Computed values

| Formula | Symmetry | Case | Functional | Remark | Result |
|---|---|---|---|---|---|
| Li6Cl4IBr | Cmmm | - | LDA | doubtful: the cell and its end members may not have kept one structure | formation energy referenced to the I4/mmm phases of Li3Cl2Br and Li3Cl2I 5.768 meV/atom |
| LaCu2Ge2(1 0 0) slab | I4/mmm | thickness t = 6.3 Å | SevenNet-0 (machine-learned potential) | - | surface energy 0.96 J m-2 |
| BiSbSTe2 | R3m | - | LDA | - | conduction-band effective mass 0.25 m₀ |
| Mo2SSe3 | P3m1 | As substituting for Se (site 1 of 3), 1 in 12 | r2SCAN+D3(BJ) | - | substitutional energy 1.61 eV |
| CdZnTe2(11-20) slab | P3m1 | thickness t = 4.5 Å | HSE06@PBE | - | E_vac − E_VBM 6.12 eV |
| SnSe2 | - | neutral tin-on-selenium antisite (SnSe) in a sheet, 36-atom simulation cell, biaxially strained in-plane by +0.5% | PBE | doubtful | E_vac − E_VBM 5.45 eV |
| GeSi3 | C2/m | phosphorus incorporated on the germanium sublattice (PGe), 12.5% P-doped | LDA | - | lattice parameter a 12.76 Å; b-axis lattice constant 3.851 Å; cell length c 6.651 Å; mean dopant–neighbour distance over the 4 closest atoms 2.342 Å; ΔV_atom/V_atom -1.069 % |
| MgZnO2 | P3m1 | - | PBE | - | lattice parameter a 3.296 Å; cell length c 10.43 Å; mass density 4.118 g/cm3; average nearest-neighbor distance ⟨d_NN⟩ 1.995 Å; minimum nearest-neighbour distance 1.982 Å |
| TiZn | - | (110) slab, roughly 9 Å in thickness, outermost Zn sites occupied by Ni | PBE | - | work function Φ 4.10 eV |
| Cr | - | (111) slab, roughly 7 Å in thickness, outermost Cr sites occupied by V | PBEsol | - | work function Φ 3.87 eV |
| LaY3N4 | Cmmm | neutral La vacancy, 32-atom cell | PBEsol | doubtful | total magnetization of the cell 0.478 Bohr magnetons; maximum local spin moment 0.043 Bohr magnetons |
| L10 PtZn(1 1 0) slab | P4/mmm | thickness t = 10.2 Å | LDA | - | work function Φ 4.78 eV |
| CoFe | - | (11-20) slab, around 9 Å in thickness | r2SCAN+rVV10 | doubtful: a missing or small moment may come from starting with too little spin, or none | work function Φ 4.55 eV |
| Bi5Sb3 | R3m | Pb substituting for Sb, 1 in 12 | r²SCAN | - | lattice parameter a 8.899 Å; cell length c 12.32 Å; mean dopant–neighbour distance over the 3 closest atoms 3.090 Å; ΔV_atom/V_atom 0.545 % |
| α-CaH2(0 1 0) slab | - | thickness t = 5.3 Å | SCAN | - | CBM depth below vacuum 0.89 eV |
| Nb2S3Se | P3m1 | neutral Se vacancy, 24-atom cell, from the pure elements | PET-MAD-S 1.6 (machine-learned potential) | doubtful: it includes the strain energy of another functional's geometry | formation enthalpy 2.25 eV |
| ZnCuSi2O6 | Cm | - | HSE06 | - | net spin moment 0.10 μ_B/atom |
| Ta2MoCo(1 1 0) slab | Fm-3m | thickness t = 4.5 Å | MACE-MPA-0 (machine-learned potential) | - | surface energy 2.29 J m-2 |
| Ta3Ti | Fm-3m | neutral interstitial hydrogen (H_i), 32-atom simulation cell | PBE | - | largest displacement magnitude among host-lattice atoms 0.104 Å |
| FeCoPtNi9 | P3m1 | - | EAM (force field) | - | average volume per atom 11.1 Å³ per atom |
| GaAlN2 | Pmc2_1 | - | PBE | - | calculated widest gap in the density of states around E_F 2.849 eV; calculated highest occupied to lowest unoccupied eigenvalue gap 2.849 eV |
| Y2ScInN4(11-20) slab | R-3m | thickness t = 6.7 Å | PBEsol | - | E_vac − E_VBM 3.61 eV |
| Pt2GeSi(1 0 0) slab | Pmn2_1 | thickness t = 7.3 Å | PBE | - | average nearest-neighbor distance ⟨d_NN⟩ 2.421 Å; vertical distance between the film's topmost and bottommost nuclei 5.888 Å; minimum nearest-neighbour distance 2.358 Å |
| rock-salt HfN | Fm-3m | neutral hafnium vacancy (VHf), 54-atom cell, Hf-rich growth conditions | PBEsol | doubtful | formation enthalpy 2.47 eV |